DFT results

## bare Cu(111) versus methylated amorphous SiO2 (a model of SiOCH), with 2.8 Si-CH3 and 1.4 OH per nm², initial uptake of RuO4 after the inhibitor pivalic acid (100 Pa; a layer with a one-molecule gap in each cell wherever it stays), precursor at 10 Pa
transition-state theory on r2SCAN+rVV10 (no better than guessing on published processes) results
remark: this method missed its lab check on sticking probabilities; first steps on ideal surfaces, not a film's selectivity; one patch of a glass that a learned potential made; the slab may have a lower form; this approach missed its lab check on selectivity; uptake on Cu(111) is rough; uptake on SiOCH may be too low
log10(R_Cu(111)/R_SiOCH) for uptake at 150 °C: 13.2
log10(R_Cu(111)/R_SiOCH) for uptake at 250 °C: 11.5
log10(R_Cu(111)/R_SiOCH) for uptake at 350 °C: 10.2